{"formula": "tetragonal InN2Sc", "sg": "I41/amd", "case": "under 10 GPa", "xc": "mBJ", "computed energy band gap [eV]": 2.6}
{"formula": "AlB4N5", "sg": "Imm2", "xc": "HSE06 hybrid DFT", "computed energy band gap [eV]": 4.7}
{"formula": "InAl2P2As", "sg": "P3m1", "case": "+4.5% biaxial strain in the (10-10) plane", "xc": "B1WC", "computed energy band gap [eV]": 1.1}
{"formula": "orthorhombic Ca4Cl5Sb", "sg": "Immm", "xc": "GW (G₀W₀@r2SCAN)", "computed energy band gap [eV]": 3.1}
{"formula": "orthorhombic Al5GaSb6", "sg": "C222", "xc": "HSE12", "computed energy band gap [eV]": 1.8}
{"formula": "ScGaN2", "sg": "P-3m1", "case": "on the lattice of ScAlN2", "xc": "HSE06 hybrid DFT", "computed energy band gap [eV]": 1.5}
{"formula": "Ca2InGaAs2", "sg": "P4mm", "case": "at 3 GPa", "xc": "HISS", "computed energy band gap [eV]": 0.0}
{"formula": "orthorhombic Mg2NiO3", "sg": "Immm", "case": "uniaxial strain ε = -1.5% along [100]", "xc": "HSE06 hybrid DFT", "computed energy band gap [eV]": 5.3}